Calculated properties

## D019 Fe3Ge (P6_3/mmc, No. 194)
LDA results
net magnetic moment μ: 1.46 μB/atom
experiment: saturation moment per atom 1.5 μB (hexagonal)

## vanadium trifluoride (VF3) (Pm-3m, No. 221)
r2SCAN results
net magnetic moment μ: 0.50 μB/atom

## ScNiO3 (R-3c, No. 167)
HSE06 results
net magnetic moment μ: 0.20 μB/atom

## Ti3Cu (Pm-3m), on the lattice of Zr3Cu
LAK results
net magnetic moment μ: 1.26 μB/atom